Simulation summary

* amorphous Ga30Ge20Sb20Te30: r²SCAN with HSE06's shift (remark: a learned potential made the glass; this method failed a lab check: Tauc gap, between like materials) computed Tauc optical gap 0.469 eV
* zirconium tantalum oxide glass (Zr0.71Ta0.29O2.145): r²SCAN with HSE06's shift (remark: a learned potential made the glass) computed Tauc optical gap 4.87 eV, n at 633 nm 2.149
* amorphous Al65Sr35 oxide: r²SCAN with HSE06's shift (remark: a learned potential made the glass) computed Tauc optical gap 5.21 eV, n at 633 nm 1.683
* tantalum bismuth oxide glass (Ta0.57Bi0.43O2.07): r²SCAN with HSE06's shift (remark: a learned potential made the glass) computed Tauc optical gap 4.07 eV, n at 633 nm 2.254
* SiAlHfON glass (14.5 at.% Si, 11.2 at.% Al, 10.5 at.% Hf, 57.4 at.% O and 6.4 at.% N): r²SCAN with HSE06's shift (remark: a learned potential made the glass) computed Tauc optical gap 4.91 eV, n at 633 nm 1.784
* zirconium lanthanum oxide glass (Zr0.7La0.3O1.85): r²SCAN with HSE06's shift (remark: a learned potential made the glass) computed Tauc optical gap 5.20 eV, n at 633 nm 2.147
* amorphous Ge36S33Se31: r²SCAN with HSE06's shift (remark: a learned potential made the glass; this method failed a lab check: Tauc gap, between like materials) computed Tauc optical gap 1.84 eV
* amorphous Sb26Ge17Se57: r²SCAN with HSE06's shift (remark: a learned potential made the glass; this method failed a lab check: Tauc gap, between like materials) computed Tauc optical gap 1.18 eV